1. rhombohedral ordered InP0.5Sb0.5 (11-20) [R3m], 8.9 Å thin film: PBE E_surf 0.35 J/m^2